Computed values

chalcopyrite lithium indium ditelluride (space group I-42d, #122), V$_\text{In}$ (q = 0), periodic cell with 32 atoms by PBEsol -> mean outward displacement of first-shell atoms from the defect site -0.509 Å, greatest distance moved by any host atom 2.561 Å
KHg$_2$ (space group Imma, #74), V$_\text{Hg}$ (q = 0), periodic cell with 24 atoms by r2SCAN -> mean outward displacement of first-shell atoms from the defect site -0.016 Å, greatest distance moved by any host atom 0.079 Å
In$_2$Ga$_2$P$_3$As (space group Cmm2, #35), V$_\text{P}$ (q = 0) (site 2 of 2), periodic cell with 32 atoms by r2SCAN -> mean outward displacement of first-shell atoms from the defect site -0.118 Å, greatest distance moved by any host atom 0.499 Å
CsLiH$_4$SO$_5$ (space group Cm, #8), V$_\text{O}$ (q = 0) (site 3 of 4), periodic cell with 24 atoms by PBE -> mean outward displacement of first-shell atoms from the defect site -0.673 Å, greatest distance moved by any host atom 0.728 Å
double perovskite Ba$_2$ZnMoO$_6$, V$_\text{Zn}$ (q = 0), periodic cell with 40 atoms by r2SCAN -> mean outward displacement of first-shell atoms from the defect site 0.058 Å, greatest distance moved by any host atom 0.061 Å
HfSiC$_2$ (space group R3m, #160), V$_\text{Hf}$ (q = 0), periodic cell with 28 atoms by PBE -> mean outward displacement of first-shell atoms from the defect site 0.005 Å, greatest distance moved by any host atom 0.219 Å
YRu$_2$Si$_2$ (space group I4/mmm, #139), V$_\text{Ru}$ (q = 0), periodic cell with 25 atoms by r2SCAN -> mean outward displacement of first-shell atoms from the defect site -0.093 Å, greatest distance moved by any host atom 0.106 Å
ordered Cd$_{0.5}$Zn$_{0.5}$S (space group P3m1, #156), Zn$_\text{Cd}$ (q = 0) (site 3 of 3), periodic cell with 36 atoms by PBEsol -> mean outward displacement of first-shell atoms from the defect site -0.162 Å, greatest distance moved by any host atom 0.212 Å
L12 Ni3Fe (space group Pm-3m), neutral Fe vacancy, 32-atom cell by PBE -> mean outward displacement of first-shell atoms from the defect site -0.019 Å, greatest distance moved by any host atom 0.019 Å
Li$_2$TaSbO$_6$ (space group R3, #146), V$_\text{O}$ (q = 0) (site 2 of 2), periodic cell with 40 atoms by LDA -> mean outward displacement of first-shell atoms from the defect site 0.046 Å, greatest distance moved by any host atom 0.424 Å
ordered Zr$_{0.25}$Ti$_{0.75}$Si$_2$ (space group Amm2, #38), Ti$_\text{Si}$ (q = 0) (next to 4 Si, 2 Ti and 2 Zr), periodic cell with 36 atoms by r2SCAN -> mean outward displacement of first-shell atoms from the defect site 0.050 Å, greatest distance moved by any host atom 0.132 Å
GeSi$_2$N$_4$ (space group P2$_1$/m, #11), V$_\text{N}$ (q = 0) (site 2 of 4), periodic cell with 28 atoms by LDA -> mean outward displacement of first-shell atoms from the defect site -0.071 Å, greatest distance moved by any host atom 0.135 Å